| compound | functional | remark | branching fraction of the additive-assisted channel in nitride etching | log10 of the selectivity toward nitride |
|---|---|---|---|---|
| HF + CF₃COOH (T = 270 °C, p = 3000 Pa) | B3LYP-D3(BJ) saddle energies with OrbMol vibrations in Eyring rates | the pressure is the additive's, beside 1,000 Pa of HF | 0.88 | 3.48 |